Calculated properties

r2SCAN meta-GGA predicts that Ga4NP2As in Cm (remark: without LO-TO splitting) has a maximum zone-center phonon frequency (no LO-TO splitting) of 568 cm^-1.

DFT (PBEsol) gives CaGa2O4 in Cmcm (on the lattice of CaIn2O4) a calculated energy gap of 1.39 eV.

DFT (PBEsol) predicts that monoclinic Ba2SiGeO6 in P21 has a direction-averaged optical dielectric constant of 3.200 and a directionally averaged long-wavelength refractive index of 1.789.

DFT (PBEsol) predicts that tetragonal Al4Ru2Ti3Sc3 in I4/mmm (under +4.5% shear between [100] and [001]) (remark: without LO-TO splitting) has a maximum zone-center phonon frequency (no LO-TO splitting) of 363 cm^-1.

r2SCAN+SOC gives monoclinic GePbSi2C3Sn in Cm a mean density of states in a window of roughly ±0.4 eV centred on E_F of 0.075 states/eV per atom and a mixing enthalpy with respect to Cm GeSi3C3Sn and Cm GePb3C3Sn of 60.09 meV/atom.

HSE06 hybrid DFT gives cubic Mg3GeN in Pm-3m (remark: without LO-TO splitting) a maximum zone-center phonon frequency (no LO-TO splitting) of 520 cm^-1.

r2SCAN+rVV10 gives HfSn4Se10 in P-3m1 an E_f of -0.66 eV atom⁻¹.

r2SCAN meta-GGA gives Au3Zn2Al in Cmmm a density of 13.16 g/cm³ and a nearest-neighbor distance averaged over all atoms of 2.711 Å.